First-principles data

Within LDA, ZnCd$_3$Te$_3$Se (R3m) is found to have a harmonic mean of the directional hole effective masses of 0.139 m_e.
Within HSE06, Sc4S4TeSe (C2/m) is found to have an average distance from the Sc site to its 6 nearest neighbors of 2.645 Å.
RuNi$_2$Ge$_4$ (R$\bar{3}$m) was studied in BEEF-vdW, where its DOS within ~0.2 eV of E$_F$ equals 0.525 states/eV per atom.
Within PET-OMat-S (machine-learned potential), MgAl4As4Se (R3m) is found to have an E$_{form}$ of -0.6 eV/atom.